Q: What does r2SCAN+rVV10 give for OsAl2(110) covered by Ag(110), coincidence cell 3 (remark: this method failed a lab check: work of separation)?
A: The interface separation energy is 2.33 J/m².

Task: estimate the r2SCAN+rVV10 with HSE06 band edges result for Au(001)/rock salt-structured LiF(001).
Answer: n-type Schottky barrier 7.01 eV

Task: estimate the r2SCAN+rVV10 result for Sr(0001) covered by hexagonal Co(0001).
Answer: interface separation energy 2.30 J/m², minimum interfacial distance 2.98 angstrom and contact potential difference Φ(film) − Φ(substrate) 2.28 eV

Task: estimate the r2SCAN+rVV10 with HSE06 band edges result for Sn(100)/TiO2(110) (brookite type).
Answer: n-type Schottky barrier 0.376 eV

Q: What does r2SCAN+rVV10 give for YTaO4(010) covered by LiPd(10-10) (remark: this method failed a lab check: work of separation)?
A: The interface separation energy is 0.908 J/m².

Task: estimate the r2SCAN+rVV10 result for PbS(100) covered by LaSeF(10-10).
Answer: interface separation energy 0.443 J/m², minimum interfacial distance 2.79 angstrom and interface dipole potential 0.0850 eV

Q: What does r2SCAN give for AlZn2Zr2 (space group I4/mmm)?
A: The formation energy per atom is -0.36 eV per atom.

Q: What does r2SCAN+rVV10 with HSE06 band edges give for the PbSe(110)/Rb3AuO(110) heterojunction?
A: The valence-band edge of the film above that of the substrate is -0.191 eV and the conduction-band edge of the film above that of the substrate is -0.853 eV.

Q: What does r2SCAN give for eta-Hf3N2 (space group R-3m)?
A: The density ρ is 13.53 g/cm^3, the E_compound − E_competing phases is -27 meV per atom, the atomization energy per atom is 7.40 eV per atom and the total DOS at the Fermi energy is 0.25 per eV per atom.

Task: estimate the r2SCAN+rVV10 result for WSe2(0001) covered by SnF4(001), coincidence cell 2.
Answer: interface separation energy 0.240 J/m², minimum interfacial distance 3.01 angstrom and interface dipole potential 1.98 eV

Q: What does r2SCAN+rVV10 give for SrAs(10-10) covered by Au(111) (remark: this method failed a lab check: work of separation)?
A: The interface separation energy is 1.61 J/m².

Q: What does r2SCAN+rVV10 give for LaYO3(100) covered by LaPd3(110) (remark: this method failed a lab check: work of separation)?
A: The interface separation energy is 1.97 J/m².

Task: estimate the r2SCAN+rVV10 result for F-43m ErAuSn(110) on P-4m2 Ga2AsP(100) [zincblende (110)], fit 2.
Answer: interface separation energy 1.51 J/m², minimum interfacial distance 2.55 angstrom and interface dipole potential -0.588 eV

Q: What does r2SCAN with hybrid band edges give for amorphous Zr0.8Al0.2O1.9 on 4H-SiC (remark: a learned potential made the glass; this method failed a lab check: barrier for electrons)?
A: The conduction band offset (insulator relative to the semiconductor) is 0.534 eV.

Q: What does HSE06 with r2SCAN's spin-orbit shift give for the PbO/GaS vdW heterojunction?
A: The calculated band gap of the bottom layer is 3.30 eV and the calculated band gap of the top layer is 3.56 eV.

Q: What does r2SCAN+rVV10 with HSE06 band edges give for the BaTe3(001)/AgAlS2(101) heterojunction?
A: The valence-band edge of the film above that of the substrate is 0.528 eV and the conduction-band edge of the film above that of the substrate is -1.28 eV.

Task: estimate the r2SCAN+rVV10 result for CsCuO(010) covered by CaCrO4(100).
Answer: interface separation energy 0.522 J/m², minimum interfacial distance 2.80 angstrom and interface dipole potential 3.23 eV

Task: estimate the r2SCAN+rVV10 result for ZnAl2O4(100) covered by BaWO4(001).
Answer: minimum interfacial distance 1.87 angstrom and interface dipole potential -2.02 eV

Q: What does r2SCAN+rVV10 give for YCuO2(10-10) covered by Lu(10-10) (remark: this method failed a lab check: work of separation)?
A: The interface separation energy is 2.73 J/m².

Task: estimate the r2SCAN+rVV10 result for rhombohedral GeTe(11-20) covered by Cu2CdSnTe4(001).
Answer: interface separation energy 0.405 J/m², minimum interfacial distance 2.59 angstrom and interface dipole potential 0.217 eV

Task: estimate the r2SCAN+rVV10 with HSE06 band edges result for Immm Na2PtO2(011) on P63mc ZnO(10-10).
Answer: valence-band edge of the film above that of the substrate 0.834 eV and conduction-band edge of the film above that of the substrate 1.50 eV

Q: What does r2SCAN+rVV10 give for MoTe2 on MoTeS?
A: The Eb is 17.9 meV/Å², the d_int is 3.56 angstrom and the interface dipole energy is -0.215 eV.

Q: What does r2SCAN+rVV10 with HSE06 band edges give for the TiS2(0001)/MgO(100) heterojunction?
A: The valence-band edge of the film above that of the substrate is 0.621 eV and the conduction-band edge of the film above that of the substrate is -5.46 eV.

Task: estimate the r2SCAN+rVV10 with HSE06 band edges result for the monoclinic HfO2(11-1)/InSb(100) heterojunction.
Answer: valence-band edge of the film above that of the substrate -4.18 eV and conduction-band edge of the film above that of the substrate 1.39 eV

Q: What does r2SCAN+rVV10 give for FeAs2(010) covered by GaAs(110)?
A: The interface separation energy is 0.827 J/m², the minimum interfacial distance is 2.43 angstrom and the interface dipole potential is -0.525 eV.

Task: estimate the r2SCAN+rVV10 with HSE06 band edges result for Pn-3m SiC2N4(111) on P63/mmc Sc2O2S(0001).
Answer: valence-band edge of the film above that of the substrate -0.600 eV and conduction-band edge of the film above that of the substrate 1.72 eV

Q: What does r2SCAN+rVV10 with HSE06 band edges give for the CaS(100)/MgSe(100) heterojunction?
A: The valence-band edge of the film above that of the substrate is -0.886 eV and the conduction-band edge of the film above that of the substrate is -0.0279 eV.

Task: estimate the r2SCAN+rVV10 result for Si(111) covered by Ir(110), coincidence cell 4 (remark: this method failed a lab check: work of separation).
Answer: interface separation energy 4.64 J/m²

Q: What does r2SCAN+rVV10 give for P42/mnm RuO2(100) on Cc Ga2Se3(010)?
A: The minimum interfacial distance is 1.85 angstrom and the interface dipole potential is 0.535 eV.

Task: estimate the r2SCAN+rVV10 with HSE06 band edges result for P42/mnm TiO2(101) on P-3m1 Mg3Sb2(10-11).
Answer: valence-band edge of the film above that of the substrate -3.21 eV and conduction-band edge of the film above that of the substrate -0.352 eV

Task: estimate the r2SCAN+rVV10 result for hexagonal CuAlO2(11-20) covered by TaO2(100).
Answer: minimum interfacial distance 1.72 angstrom and interface dipole potential 1.34 eV

Q: What does r2SCAN+rVV10 give for MnBi(10-10) covered by Sn(110)?
A: The interface separation energy is 1.04 J/m², the minimum interfacial distance is 2.84 angstrom and the contact potential difference Φ(film) − Φ(substrate) is 0.173 eV.